Computed values

orthorhombic PtAuAg2(110) slab [Pmm2], 6.9 Å film | r2SCAN meta-GGA | near-Fermi-level density of states (DOS, window half-width ≈ 0.2 eV): 0.339 states/eV per atom
monoclinic WMo3Se5Te3 [Pm], neutral tungsten-on-tellurium antisite defect (site 3 of 3), 24-atom cell | HSE03 (remark: doubtful: the moment doesn't fit the electron count, so bands are partly filled on this k-mesh) | computed largest gap near E_F: 0.263 eV | computed occupied-unoccupied gap: 0.000 eV | total spin magnetic moment of the cell: 1.512 Bohr magnetons | largest local magnetic moment (spin contribution): 0.874 Bohr magnetons